Computed values

vertical MoSeS/SnSe2 heterostructure of monolayers by HSE06 with r2SCAN's spin-orbit shift -> calculated lower sheet's gap 1.452 eV, calculated upper sheet's gap 1.938 eV